We ran PBE on orthorhombic KBBr4 (#63) and found that its computed band gap is 4.39 eV.
When orthorhombic Cs2SnO3 (#63) is calculated with HSE06, the computed band gap is 4.19 eV.
When cubic Cs2NaBiBr6 (#225) is calculated with DD-r2SCANH with spin-orbit coupling, the computed band gap is 4.26 eV.
When triclinic NbNS4 (#2) is calculated with HSE06, the computed band gap is 1.64 eV.
When tetragonal Cs4Pd2Sn9 (#107) is calculated with PBE, the computed band gap is 0.76 eV.
When orthorhombic CaSm2BeO5 (#62) is calculated with HSE06 (remark: 4f levels left out), the computed band gap is 4.54 eV.
We ran r2SCAN on (C4H8O2)(Br2) (C2/m) and found that its computed band gap is 2.42 eV.
When RbAlSe2 (C2/c) is calculated with DD-r2SCANH with spin-orbit coupling, the computed band gap is 4.74 eV.
When orthorhombic CePO4 (#63) is calculated with r2SCAN+U, the computed band gap is 1.86 eV.
When Ra2BaWO6 (R-3) is calculated with HSE06, the computed band gap is 4.21 eV.
We ran r2SCAN+rVV10 on triclinic NaLuSi2O4(OH)4 (#1) and found that its computed band gap is 5.92 eV.
When cubic MnCoRhGe (#216) is calculated with r2SCAN, the computed band gap is 0.00 eV.
When tetragonal Bi2O2S (#139) is calculated with HSE06, the computed band gap is 1.55 eV.
When Ca2Al2(B2O5)(BO3)2 (P-1) (start: r²SCAN) is calculated with GW (G0W0 from r2SCAN), the computed band gap is 8.70 eV.
When orthorhombic ArKTeF7 (#63) is calculated with HSE06, the computed band gap is 5.47 eV.
When trigonal CdInAsS (#156) is calculated with HSE06 with spin-orbit coupling, the computed band gap is 0.83 eV.